Computed values

Task: estimate the HSE06 on r2SCAN geometries result for a Zn atom (bonded to 4 O; 3.12 Å from the defect) at interstitial H (charge -1; as a hydroxyl; nearest metals Zn at 2.5 Å, Ga at 2.7 Å, Zn at 2.7 Å, In at 2.8 Å and Zn at 2.8 Å) in am-InGaZnO$_{4}$ (remark: such values missed their lab check; a learned potential made the glass; metals trap two of the electrons, and in HSE06 such forms are almost never as stable as charge +1; includes a lasting rearrangement of the glass).
Answer: nuclear quadrupole coupling constant C_Q of ⁶⁷Zn 29.0 MHz